Computed values

Task: estimate the PBEsol result for ReRhCoSi (space group F4̄3m).
Answer: density of states within about 0.2 eV of the Fermi level 1.470 states/eV per atom, mean Fermi velocity 2.086 10⁵ m/s, spin polarisation near the Fermi level -38.21 % and largest spin moment on one atom 1.052 μB

Task: estimate the PBEsol result for In₅As₃SO₂ (space group Pmm2) (uniaxially strained by +1.6% along [100]).
Answer: calculated band gap 0.00 eV